Computed values

At the OFR2 level, Rb2TcF6 (P-3m1, #164) (remark: doubtful: the average over energy may be far from the value at the Fermi level itself, and can even change the other way) shows a density of states N(E) averaged over approximately EF ± 0.4 eV of 0.928 states/eV per atom.
According to PBEsol, Fe substituting for Rh in MgTiIrRh (F-43m) (1 in 8) (remark: doubtful) has a density of states N(E) averaged over approximately EF ± 0.4 eV of 0.293 states/eV per atom.
According to rev-vdW-DF2, a neutral Sr vacancy defect (Vac_Sr) in SrAu3Ag2 (P6/mmm, #191) (36-atom supercell) (remark: doubtful) has a density of states N(E) averaged over approximately EF ± 0.4 eV of 0.340 states/eV per atom.
According to r2SCAN, TaMo3Ge4Si4 (Pm, #6) has a density of states N(E) averaged over approximately EF ± 0.4 eV of 0.203 states/eV per atom.
According to PBEsol, a neutral Sr vacancy defect (Vac_Sr) in Ba8Sr6Ir (R-3, #148) (30-atom supercell) has a density of states N(E) averaged over approximately EF ± 0.4 eV of 1.297 states/eV per atom.
At the r2SCAN level, Ge incorporated on the Mn sublattice (Ge_Mn) (4-fold site) in cubic quadruple perovskite LaMn7O12 (substitution level 1/14) shows a density of states N(E) averaged over approximately EF ± 0.4 eV of 0.154 states/eV per atom, a spin polarisation of the electronic states near the Fermi level of 99.95 %, a total spin moment per cell of 53 μB and a maximum local spin moment of 3.643 μB.
At the r²SCAN+rVV10 level, a neutral Au vacancy (next to 10 Au and 2 Cu) in Au5Cu (P-62m) (36-atom cell) shows a density of states N(E) averaged over approximately EF ± 0.4 eV of 0.315 states/eV per atom.
According to PBEsol, a neutral Si vacancy defect (Vac_Si) (4-fold site) in Ca2Cu4ZnSi3 (P-4m2, #115) (30-atom supercell) has a density of states N(E) averaged over approximately EF ± 0.4 eV of 0.431 states/eV per atom.
According to WC, LaCo2Ga5 (Immm, #71) has a density of states N(E) averaged over approximately EF ± 0.4 eV of 0.564 states/eV per atom.
At the HSE06 level, Ti4Co3Pt (C2/m, #12) shows a density of states N(E) averaged over approximately EF ± 0.4 eV of 0.387 states/eV per atom, a spin polarisation of the electronic states near the Fermi level of 51.78 % and a maximum local spin moment of 1.751 μB.
According to HISS, VMoIr6 (P-6m2, #187) has a density of states N(E) averaged over approximately EF ± 0.4 eV of 0.386 states/eV per atom.
According to r2SCAN, ordered Si0.5Ge0.125Sn0.375 (Cmm2, #35) has a density of states N(E) averaged over approximately EF ± 0.4 eV of 0.046 states/eV per atom.